Computed values

With r2SCAN with half a core hole, we obtain for an O atom (neighbours Ga at 1.87 Å (which has 4 O), In at 2.08 Å (5 O), Zn at 2.08 Å (5 O), In at 2.20 Å (6 O)) in amorphous In-Ga-Zn oxide (In:Ga:Zn = 3:2:1) (defect-free, quenched sample 8, 1 eV broadening, energy scale calibrated to ZnO's measured peak) (remark: not checked against measurements; a learned potential made the glass) a maximum cross-section σ_max of the 1st of 4 O K-edge absorption peaks of 0.75 Mb, an O K-edge XAS peak cross-section (peak 2 of 4) of 1.14 Mb, a σ_abs at the 3rd of 4 O K-edge peaks of 1.12 Mb and a σ_abs at the 4th of 4 O K-edge maxima of 0.61 Mb.
Calculations on an O atom (neighbours Zn at 2.00 Å (which has 4 O), In at 2.09 Å (5 O), In at 2.21 Å (6 O), Zn at 2.33 Å (5 O)) in amorphous In-Zn-O with In:Zn = 1:2 (sample 1, generated by quenching, no defect introduced, smeared by 1 eV, energy axis anchored to the peak position measured for ZnO) with r2SCAN with a full core hole (remark: not checked against measurements; a learned potential made the glass) yield a maximum cross-section σ_max of the 1st of 4 O K-edge absorption peaks of 0.99 Mb, an O K-edge XAS peak cross-section (peak 2 of 4) of 0.72 Mb, a σ_abs at the 3rd of 4 O K-edge peaks of 0.70 Mb and a σ_abs at the 4th of 4 O K-edge maxima of 0.40 Mb.
With r2SCAN with half a core hole, we obtain for an O atom (neighbours Zn at 1.93 Å (which has 4 O), Zn at 1.94 Å (3 O), Zn at 1.98 Å (4 O), In at 2.34 Å (6 O)) in InGaZnO4 quenched into the amorphous state at 270 K ps⁻¹ (sample 6, generated by quenching, no defect introduced, smeared by 1 eV, energy axis anchored to the peak position measured for ZnO) (remark: not checked against measurements; a learned potential made the glass) a maximum cross-section σ_max of the 1st of 5 O K-edge absorption peaks of 1.27 Mb, an O K-edge XAS peak cross-section (peak 2 of 5) of 1.15 Mb, a σ_abs at the 3rd of 5 O K-edge peaks of 0.57 Mb, a σ_abs at the 4th of 5 O K-edge maxima of 0.59 Mb and a σ_abs at the 5th of 5 O K-edge maxima of 0.56 Mb.
With r2SCAN with a full core hole, we obtain for an O atom (neighbours Ga at 1.83 Å (which has 4 O), Ga at 1.88 Å (4 O), Ga at 2.14 Å (5 O)) in amorphous In-Ga oxide (In:Ga = 1:5) (defect-free, quenched sample 2, 1 eV broadening, energy scale calibrated to ZnO's measured peak) (remark: not checked against measurements; a learned potential made the glass) a maximum cross-section σ_max of the 1st of 2 O K-edge absorption peaks of 1.06 Mb and an O K-edge XAS peak cross-section (peak 2 of 2) of 0.83 Mb.
Calculations on an O atom (neighbours In at 2.15 Å (which has 6 O), In at 2.16 Å (5 O), In at 2.22 Å (6 O), Zn at 2.39 Å (5 O)) in amorphous In-Zn-O with In:Zn = 2:1 (sample 5, generated by quenching, no defect introduced, smeared by 1 eV, energy axis anchored to the peak position measured for ZnO) with r2SCAN with a full core hole (remark: not checked against measurements; a learned potential made the glass) yield a maximum cross-section σ_max of the 1st of 3 O K-edge absorption peaks of 1.05 Mb, an O K-edge XAS peak cross-section (peak 2 of 3) of 0.71 Mb and a σ_abs at the 3rd of 3 O K-edge peaks of 0.43 Mb.
With r2SCAN with a full core hole, we obtain for an O atom (neighbours Ga at 1.91 Å (which has 5 O), Ga at 1.92 Å (5 O), Zn at 2.02 Å (5 O); 2.94 Å from the defect) at an O vacancy (charge 0; the missing O was bonded to 2 Ga and 2 Zn; nearest metals Ga at 1.5 Å, Ga at 1.7 Å, Zn at 2.5 Å, Zn at 2.6 Å and Ga at 3.3 Å) in amorphous Ga-Zn oxide (Ga:Zn = 5:1) (1 eV broadening, energy scale calibrated to ZnO's measured peak) (remark: not checked against measurements; a learned potential made the glass) a maximum cross-section σ_max of the 1st of 3 O K-edge absorption peaks of 1.18 Mb, an O K-edge XAS peak cross-section (peak 2 of 3) of 0.65 Mb and a σ_abs at the 3rd of 3 O K-edge peaks of 0.75 Mb.
With r2SCAN with half a core hole, we obtain for the mean spectrum of 8 random O atoms in amorphous In-Ga-Zn oxide (In:Ga:Zn = 1:4:1) (defect-free, quenched sample 3, 1 eV broadening, energy scale calibrated to ZnO's measured peak) (remark: not checked against measurements; a learned potential made the glass) a maximum cross-section σ_max of the 1st of 2 O K-edge absorption peaks of 1.05 Mb and an O K-edge XAS peak cross-section (peak 2 of 2) of 0.94 Mb.
With r2SCAN with a full core hole, we obtain for an O atom (neighbours Zn at 2.00 Å (which has 4 O), Zn at 2.01 Å (4 O), In at 2.14 Å (6 O), In at 2.34 Å (6 O)) in amorphous In-Ga-Zn-O (In:Ga:Zn = 5:1:6) (sample 6, generated by quenching, no defect introduced, smeared by 1 eV, energy axis anchored to the peak position measured for ZnO) (remark: not checked against measurements; a learned potential made the glass) a maximum cross-section σ_max of the 1st of 2 O K-edge absorption peaks of 1.10 Mb and an O K-edge XAS peak cross-section (peak 2 of 2) of 1.01 Mb.
With LAK with a full core hole on r2SCAN geometries, we obtain for an O atom (of a hydroxyl; neighbours Zn at 1.97 Å (which has 5 O), Zn at 2.05 Å (5 O), Zn at 2.09 Å (5 O); H at 0.969 Å; 0.97 Å from the defect) at interstitial H (charge +1; as a hydroxyl; nearest metals Zn at 2.4 Å, Zn at 2.5 Å, Zn at 2.5 Å, Zn at 2.6 Å and Zn at 2.6 Å) in amorphous In-Zn oxide (In:Zn = 1:5) (1 eV broadening, energy scale calibrated to ZnO's measured peak) (remark: not checked against measurements; a learned potential made the glass; includes a lasting rearrangement of the glass) a σ_peak of the O K-edge absorption (single peak) of 1.38 Mb.
With LAK with a full core hole on r2SCAN geometries, we obtain for an O atom (neighbours Ga at 2.02 Å (which has 4 O), In at 2.10 Å (5 O), Ga at 2.20 Å (5 O), In at 2.23 Å (5 O); 2.4 Å from the defect) at an O vacancy (charge 0; the missing O was bonded to 3 In and 1 Ga; nearest metals Ga at 1.8 Å, In at 2.0 Å, In at 2.0 Å, In at 2.8 Å and In at 3.6 Å) in amorphous In-Ga-O with In:Ga = 1:2 (broadened by 1 eV, energy scale aligned to the experimental peak of ZnO) (remark: not checked against measurements; a learned potential made the glass) a maximum cross-section σ_max of the 1st of 4 O K-edge absorption peaks of 1.21 Mb, an O K-edge XAS peak cross-section (peak 2 of 4) of 0.56 Mb, a σ_abs at the 3rd of 4 O K-edge peaks of 0.60 Mb and a σ_abs at the 4th of 4 O K-edge maxima of 0.38 Mb.